{"formula": "a rearranged form of bare C54-TiSi2(001), after adsorbing 7.7 O per nm²", "case": "1.57 nm² cell", "xc": "r2SCAN+rVV10", "remark": "a rebuilt layer, which a real surface needn't reach; from a provisional projection", "mean ICOHP of the intact back bonds to Si, Ti before the modification (surface Si bonded to 1 O of the added atoms) [eV]": -3.07, "mean ICOHP of the intact back bonds to Si, Ti after the modification (surface Si bonded to 1 O of the added atoms) [eV]": -2.26}